compound	case	method	remark	result
pristine W(110)	Mo(CO)6 adsorbed on a full inhibitor layer of hexanethiol (bound by HexSH → C6H13S* + ½ H2; 6.1 per nm²), less one molecule per cell,, simulation cell cross-section 1.48 nm²	transition-state theory on optB88-vdW//r2SCAN+rVV10	not checked against measurements; the reference layer relaxed to a lower form; with estimated vibrations	activation energy of non-dissociative desorption at 250 °C (Arrhenius) 0.53 eV; log10 of the molecular desorption rate constant in s⁻¹ at 150 °C 10.1; log10 of the molecular desorption rate constant in s⁻¹ at 250 °C 11.3; log10 of the molecular desorption rate constant in s⁻¹ at 350 °C 12.1
OH-terminated amorphous SiO2 (4.1 OH nm⁻²)	MoO2Cl2 adsorbed on a full inhibitor layer of butyltrihydroxysilane (bound by Si(nBu)(OH)3 + H* → SiC4H11O2* + H2O; 2.8 per nm²), less one molecule per cell,, simulation cell cross-section 1.45 nm²	transition-state theory on rev-vdW-DF2//r2SCAN+rVV10	not checked against measurements; one patch of a glass that a learned potential made; the slab has a lower form; with estimated vibrations	activation energy of non-dissociative desorption at 400 °C (Arrhenius) 0.78 eV; log10 of the molecular desorption rate constant in s⁻¹ at 250 °C 10.9; log10 of the molecular desorption rate constant in s⁻¹ at 400 °C 12.6
pristine Ru(0001)	bis(ethylcyclopentadienyl)ruthenium adsorbed on a full inhibitor layer of diethyl disulfide (bound by Et2S2 → 2 C2H5S*; 2.5 per nm²), less one molecule per cell,, simulation cell cross-section 1.57 nm²	transition-state theory on rev-vdW-DF2//r2SCAN+rVV10	not checked against measurements; with estimated vibrations	activation energy of non-dissociative desorption at 250 °C (Arrhenius) 0.85 eV; log10 of the molecular desorption rate constant in s⁻¹ at 150 °C 8.1; log10 of the molecular desorption rate constant in s⁻¹ at 250 °C 10.0; log10 of the molecular desorption rate constant in s⁻¹ at 350 °C 11.3
amorphous Si3N4 with 4.3 NH2 and 4.3 NH per nm²	tetrakis(dimethylamido)molybdenum adsorbed on a full inhibitor layer of acetic acid (bound by AcOH + NH2* → C2H3O2* + NH3; 4.3 per nm²), less one molecule per cell,, 1.16 nm² cell	transition-state theory on r2SCAN+rVV10	not checked against measurements; one patch of a glass that a learned potential made; the slab has a lower form; with estimated vibrations	activation energy of non-dissociative desorption at 250 °C (Arrhenius) 0.70 eV; log10 A (s⁻¹), molecular desorption, 250 °C 18.6; log10 of the molecular desorption rate constant in s⁻¹ at 150 °C 10.3; log10 of the molecular desorption rate constant in s⁻¹ at 250 °C 11.9; log10 of the molecular desorption rate constant in s⁻¹ at 350 °C 13.0
OH-terminated amorphous HfO2 (6.7 OH nm⁻²)	Mo(C6H6)2 adsorbed, simulation cell cross-section 1.19 nm²	transition-state theory on rev-vdW-DF2//r2SCAN+rVV10	not checked against measurements; a structure isn't fully relaxed; one patch of a glass that a learned potential made	activation energy of non-dissociative desorption at 250 °C (Arrhenius) 0.83 eV; log10 of the molecular desorption rate constant in s⁻¹ at 150 °C 6.5; log10 of the molecular desorption rate constant in s⁻¹ at 250 °C 8.4; log10 of the molecular desorption rate constant in s⁻¹ at 350 °C 9.7; log10 of the molecular desorption rate constant in s⁻¹ at 450 °C 10.6
disordered RuO2 layer on Ru(0001), with 3.8 OH per nm² (a model of ruthenium's native oxide)	tetrakis(dimethylamido)hafnium adsorbed on a full inhibitor layer of acetic acid (bound by AcOH + OH* → C2H3O2* + H2O; 3.8 per nm²), less one molecule per cell,, 1.57 nm² cell	transition-state theory on optB88-vdW//r2SCAN+rVV10	not checked against measurements; a better pose may have been missed; its electronic state is in doubt; one patch of a glass that a learned potential made; the reference layer relaxed to a lower form; with estimated vibrations	activation energy of non-dissociative desorption at 250 °C (Arrhenius) 1.18 eV; log10 of the molecular desorption rate constant in s⁻¹ at 150 °C 5.0; log10 of the molecular desorption rate constant in s⁻¹ at 250 °C 7.7; log10 of the molecular desorption rate constant in s⁻¹ at 350 °C 9.5
monoclinic ZrO2(-111), hydroxylated (4.5 bridging OH per nm²)	MoCl5 adsorbed on a full inhibitor layer of acetylacetone (enol) (bound by Hacac + OH* → C5H7O2* + H2O; 3.0 per nm²), simulation cell cross-section 1.33 nm²	transition-state theory on optB88-vdW//r2SCAN+rVV10	not checked against measurements; the adsorbed precursor is ionized, so this holds only at about one per cell; with estimated vibrations	activation energy of non-dissociative desorption at 400 °C (Arrhenius) 0.64 eV; log10 of the molecular desorption rate constant in s⁻¹ at 250 °C 10.3; log10 of the molecular desorption rate constant in s⁻¹ at 400 °C 11.7; log10 of the molecular desorption rate constant in s⁻¹ at 550 °C 12.6
OH-terminated amorphous Al2O3 (7.2 OH nm⁻²)	Mo(C6H6)2 adsorbed on a full inhibitor layer of (dimethylamino)trimethylsilane (bound by SiMe3(NMe2) + H* → SiC3H9* + C2H7N; 2.7 per nm²), simulation cell cross-section 1.11 nm²	transition-state theory on r2SCAN+rVV10	not checked against measurements; a structure isn't fully relaxed; one patch of a glass that a learned potential made; the slab has a lower form; with estimated vibrations	activation energy of non-dissociative desorption at 250 °C (Arrhenius) 0.51 eV; log10 A (s⁻¹), molecular desorption, 250 °C 16.4; log10 of the molecular desorption rate constant in s⁻¹ at 150 °C 10.3; log10 of the molecular desorption rate constant in s⁻¹ at 250 °C 11.5; log10 of the molecular desorption rate constant in s⁻¹ at 350 °C 12.3
pristine Mo(110)	H2O adsorbed on a full inhibitor layer of 3-hexyne (bound by hexyne → C6H9* + ½ H2; 3.3 per nm²), simulation cell cross-section 1.54 nm²	transition-state theory on r2SCAN+rVV10	this method missed its lab check on layers' densities and losses	activation energy of non-dissociative desorption at 250 °C (Arrhenius) 0.45 eV; log10 A (s⁻¹), molecular desorption, 250 °C 16.8; log10 of the molecular desorption rate constant in s⁻¹ at 150 °C 11.4; log10 of the molecular desorption rate constant in s⁻¹ at 250 °C 12.4
OH-terminated amorphous TiO2 (4.1 OH nm⁻²)	tricarbonyl(trimethylenemethane)ruthenium adsorbed on a full inhibitor layer of acetic acid (bound by AcOH + OH* → C2H3O2* + H2O; 4.1 per nm²), less one molecule per cell,, simulation cell cross-section 1.46 nm²	transition-state theory on rev-vdW-DF2//r2SCAN+rVV10	not checked against measurements; one patch of a glass that a learned potential made; with estimated vibrations	activation energy of non-dissociative desorption at 250 °C (Arrhenius) 0.58 eV; log10 of the molecular desorption rate constant in s⁻¹ at 150 °C 10.6; log10 of the molecular desorption rate constant in s⁻¹ at 250 °C 12.0; log10 of the molecular desorption rate constant in s⁻¹ at 350 °C 12.8